Crystal	Space group	Case	Theory	γ_surf [J/m2]
WCoPt₂	I4/mmm	(100) surface, 7.5 Å thick film	MACE-MPA-0 (machine-learned potential)	2.23